Calculated properties

r2SCAN+rVV10 gives bulk cubic P-43m ZrO2 (remark: not checked against measurements) a volume per cation of 33.24 Å³ and an energy relative to the bulk monoclinic (P21/c) phase of 88.4 meV per cation.
PBEsol + Landauer transport predicts that Al at the Σ5 (210)[001] symmetric tilt grain boundary in fcc Ir (substituting for Ir, 6.05 solute atoms per nm²) (remark: the same calculation in r2SCAN missed its lab check on pure metals' clean boundaries; may not be converged) has a specific resistance added to the clean boundary's of 0.588 fΩ m², a specific resistance of 1.04 fΩ m², a mean electron reflection probability of 68.1 % and a Landauer conductance per area of 0.6576 ×10¹⁵ S/m².
transition-state theory on HSE06-D3(BJ)//r2SCAN+rVV10 gives the reaction Ge2H6 → Ge2H5* + H* (with the H going to the surface's O, opening one of the surface's Si-O bonds) on dried amorphous SiO2 surface exposing strained Si sites (free OH density 1.4 nm⁻²) (1.45 nm² supercell, gas pressure 10 Pa) (remark: r2SCAN+rVV10 missed its lab check on sticking probabilities; one patch of a glass that a learned potential made; the slab has a lower form) a log10 of the net rate per site in s⁻¹, ignoring competing reactions (150 °C) of -7.9, a log10 of the net rate per site in s⁻¹, ignoring competing reactions (250 °C) of -6.2, a log10 of the net rate per site in s⁻¹, ignoring competing reactions (350 °C) of -5.1 and a log10 of the net rate per site in s⁻¹, ignoring competing reactions (450 °C) of -4.2.
r2SCAN gives an O atom (bonded to 2 In and 2 Ga; 3.69 Å from the defect) at interstitial H (charge +1; as a hydroxyl; nearest metals Zn at 2.3 Å, Zn at 2.6 Å, Zn at 2.7 Å, In at 2.8 Å and In at 2.8 Å) in amorphous In-Ga-Zn oxide (In:Ga:Zn = 4:2:3) (remark: not checked against measurements; a learned potential made the glass; without the cell's charged background, about 0.2 eV higher per unit of positive charge; with the core hole its sign may differ) an initial-state O 1s binding-energy shift (relative to its element's mean in the defect-free film) of 0.03 eV and an initial-state O 1s binding-energy shift (relative to the same atom without the defect) of 0.18 eV.
transition-state theory on r2SCAN+rVV10 gives the reaction [C6H5N]H* + Hf(NMe2)4 → [C6H5N]Hf(NMe2)3* + HNMe2 (Hf(NMe2)4 = tetrakis(dimethylamido)hafnium) at a full inhibitor layer of aniline (bound by aniline → C6H6N* + ½ H2; 1.9 per nm²) on clean ruthenium (0001) surface (1.57 nm² supercell, gas pressure 10 Pa) (remark: not checked against measurements; with estimated vibrations) a log10 of the prefactor of the reaction from the adsorbed state in s⁻¹ (250 °C) of 13.1 and a log10 of the rate constant of the reaction from the adsorbed state in s⁻¹ (250 °C) of 7.3.
r2SCAN gives an O atom (bonded to 1 In, 1 Ga and 2 Zn; 3.08 Å from the defect) at an O vacancy holding one H (charge +1; as H on metal; the missing O was bonded to 1 Ga and 2 Zn; nearest metals Ga at 1.7 Å, Zn at 2.2 Å, Zn at 2.3 Å, Ga at 3.2 Å and Ga at 3.4 Å) in amorphous InGaZnO4 (remark: such values missed their lab check; a learned potential made the glass) a quadrupole coupling C_Q of ¹⁷O of 3.80 MHz and a field-gradient asymmetry η of 0.48.
DD-PBE0 on r2SCAN geometries predicts that a single interstitial Ru atom in a-AlN (most stable site in each amorphous cell, cell-averaged) (remark: not checked against measurements; a learned potential made the glass; charge or spin leaves the guest in some cells) has a transition level above valence band (+4/+3) of 0.41 eV and a transition level above valence band (+3/+2) of 0.78 eV.
PBEsol gives the polar o-phase of Hf0.25Zr0.75O2 (Pca2₁) (relaxed lattice parameters and positions (zero stress), one Zr24Hf8O64 SQS, no configurational averaging) (remark: not checked against measurements) a mean optical permittivity of 5.43.
HSE06 predicts that Nb on Zr's site in free-standing monolayer 1T-ZrS2 (remark: a lower bound, as the guest's own compounds aren't counted; not checked against measurements) has a formation energy when neutral (Zr-rich, with Nb from bcc Nb) of 2.34 eV and a formation energy when neutral (S-rich, with Nb from bcc Nb) of -2.95 eV.
ωB97M-V//ωB97X-D3(BJ) predicts that the gas-phase dissociation SiMe(CF3)⁺ → SiMe⁺ + CF3 (remark: not checked against measurements) has a dissociation energy at 0 K of 1.17 eV.
transition-state theory on optB88-vdW//r2SCAN+rVV10 predicts that MoO2Cl2 adsorbed on a full inhibitor layer of trimethoxy(propyl)silane (bound by Si(nPr)(OMe)3 + H* → SiC5H13O2* + CH4O; 2.5 per nm²) on amorphous HfO2 with 6.7 OH per nm² (1.19 nm² cell) (remark: not checked against measurements; one patch of a glass that a learned potential made; with estimated vibrations) has a log10 of the rate constant of molecular desorption in s⁻¹ (250 °C) of 12.8.
r2SCAN+rVV10 gives the etch step (*Ge)2SiF2 + F2(g) → (*Ge)SiF3 + *GeF (F2 breaking the Si-Ge back bond; once the site has reacted with 1 F2; Ge in place of three of the site's Si neighbours) on mono-F-terminated Si(100)-(2×1) (one F bonded to each dimer atom) (surface unit cell of 1.18 nm²) (remark: a ligand bridges two atoms, which the equation doesn't show) a length of the new Si-F bond in the product of 1.62 Å and a length of the new Ge-F bond in the product of 1.89 Å.
r2SCAN+rVV10 gives a full inhibitor layer of benzaldehyde (bound by benzaldehyde → C7H5O* + ½ H2) on bare Mo(110) (1.54 nm² cell, 2.0 molecules per nm²) a work function of 3.79 eV.
transition-state theory on r2SCAN+rVV10 gives the reaction Hf(OtBu)4 → Hf(OtBu)3* + OtBu* (Hf(OtBu)4 = tetrakis(tert-butoxo)hafnium) at a full inhibitor layer of acetic acid (bound by AcOH → C2H3O2* + ½ H2; 7.4 per nm²) on clean tungsten (110) surface (1.48 nm² supercell, gas pressure 10 Pa) (remark: not checked against measurements; a surface atom is drawn up, over an unknown barrier; from a constrained structure, not a true saddle; the final products' energy is unknown; the inhibitors move aside, over an unknown barrier; with estimated vibrations) a log10 of the net rate per site in s⁻¹, ignoring competing reactions (150 °C) of -98.4, a log10 of the net rate per site in s⁻¹, ignoring competing reactions (250 °C) of -81.0 and a log10 of the net rate per site in s⁻¹, ignoring competing reactions (350 °C) of -69.1.
ωB97M-V/SMD//B3LYP-D4 with no outer waters and a literature proton hydration energy gives the dissociation of [TaOCl(OH)3(H2O)]⁻ into [TaOCl(OH)4]²⁻ and H⁺ in water (remark: this method missed its lab check; the method's mean absolute error on like measurements is 4.1 log units) a pKa at 25 °C of 6.3 and a standard Gibbs energy of reaction at 25 °C of 35.9 kJ/mol.
CCSD(T)//ωB97X-D3(BJ) gives the gas-phase dissociative ionization e⁻ + AlH2(SMe) → AlH(SMe) + H⁺ + 2 e⁻ (remark: not checked against measurements) a thermochemical threshold energy at 0 K of 17.18 eV.
rev-vdW-DF2 predicts that an ordered monolayer of the carboxylic acid C7H6O2 (R-COOH → RCOO* + ½ H2, R = phenyl) on bare Co(0001) (3.17 molecules per nm², 1 per cell) (remark: this kind of calculation missed its lab check; such changes were mostly too negative) has a change in work function on coating of -1.50 eV.
r2SCAN+rVV10 gives orthorhombic antipolar Hf0.5Zr0.5O2 (space group No. 61, Pbca) containing titanium on 6.25% of its cation sites (epitaxially strained to the (111) plane of the polar phase at -2% biaxial strain, in its own lowest-energy orientation, single Hf15Zr15Ti2O64 SQS) (remark: not checked against measurements) a calculated band gap (counting any defect levels) of 3.5 eV.
r2SCAN+rVV10 predicts that anatase-type TiO2 with Ti-site co-doping by 1 La and 1 Ta per 16 formula units (space group C2, fully optimized lattice, most stable atomic arrangement found, axes referred to ideal anatase with a ≤ b) (remark: this method missed its lab check; the cell is polar, so this may be a frozen ferroelectric's response) has a soft-mode frequency along a of 249 cm-1, a soft-mode frequency along b of 249 cm-1, a soft-mode frequency along c of 324 cm-1, a soft-mode share of the ionic permittivity along a of 0.15, a soft-mode share of the ionic permittivity along b of 0.15 and a soft-mode share of the ionic permittivity along c of 0.19.
RPBE on rescaled r2SCAN geometries predicts that cleavage along a (111) plane doped with Ru at Pt sites in platinum (Fm-3m) (ruthenium sheet concentration 3.72/nm², equivalent to 1 in every 4 primitive planar cells, neutral supercell, split at an interlayer distance of 2.27 Å) (remark: not checked against measurements) has a change in the rigid work of separation per Ru atom (from the pure crystal's) of 0.61 eV, a peak traction (in rigid separation, estimated at r2SCAN's peak opening) of 25.9 GPa and a relative change in the peak traction (from the pure crystal's, estimated at r2SCAN's peak opening) of 10.4 %.
PBEsol (partly with r2SCAN force constants) + T-matrix and Boltzmann transport predicts that a vanadium substitutional on Al in alpha-aluminum oxide (q = -1, S = 3/2, n_def = 1×10²⁰ cm⁻³, without phonon–carrier scattering, orientational average) (remark: the same calculation in r2SCAN missed its lab check on dopants that give free carriers; the defect's scattering is probably a little low; leaves out scattering by the defect's spin or reorientation) has a lattice thermal conductivity at 200 K of 56.6 W/(m K), a lattice thermal conductivity at 400 K of 22.9 W/(m K) and a lattice thermal conductivity at 600 K of 15.0 W/(m K).
transition-state theory on r2SCAN-D4//PBE0-D3(BJ) predicts that the gas-phase reaction AsH2(NEt2) → AsH + HNEt2 (remark: not checked against measurements; the products need a change of spin) has a log10 of the high-pressure rate constant in s⁻¹ (200 °C) of -4.4, a log10 of the high-pressure rate constant in s⁻¹ (300 °C) of -1.3 and a log10 of the high-pressure rate constant in s⁻¹ (400 °C) of 0.9.
r2SCAN predicts that an In atom (bonded to 4 O; to 5 O without the defect; 2.70 Å from the defect) at an O vacancy (charge +2; the missing O was bonded to 2 In, 1 Ga and 1 Zn; nearest metals In at 2.1 Å, Zn at 2.4 Å, Ga at 2.4 Å, In at 2.7 Å and In at 3.5 Å) in amorphous InGaZnO_x (In/Ga/Zn molar ratio 2/1/1) (remark: such values missed their lab check, which had only other elements; a learned potential made the glass; the structure isn't a minimum in HSE06) has a quadrupole coupling C_Q of ¹¹⁵In of 288 MHz and a field-gradient asymmetry η of 0.58.
RPBE ΔSCF on r2SCAN+rVV10 geometries gives a C atom (in C6H15O3Si; bonded to 3 H and C; one of 3 alike) of reacted Si(OEt)4 (split into C6H15O3Si (on Al and Ru) and C2H5O (on Al and Ru)) on bare, unpassivated (110) RuAl (adsorbed at a surface density of 1.00 × 10¹⁴ per cm²) (remark: its lab check passed, but had no case like this; other products may be lower) a core-level C 1s binding energy (from the Fermi level, calibrated to one measured line) of 284.94 eV.